| crystal | functional | shortest nearest-neighbor distance across the interface [Å] | interface dipole Δ [eV] |
|---|---|---|---|
| cubic YPt3(110)/chalcopyrite MgGeAs2(110) | r2SCAN+rVV10 | 2.35 | 0.0909 |